Calculated properties

HSE06 on r²SCAN geometries predicts that an O atom (bonded to 2 In and 1 Zn; 3.18 Å from the defect) at interstitial H (charge +1; as a hydroxyl; nearest metals Zn at 2.3 Å, Ga at 2.5 Å, In at 2.6 Å, Zn at 2.8 Å and In at 2.9 Å) in a-InGaZnO<sub>4</sub> at a low density of 5.53 g/cm³ (remark: such values missed their lab check; a learned potential made the glass) has a ¹⁷O quadrupole coupling constant (C_Q) of 4.92 MHz.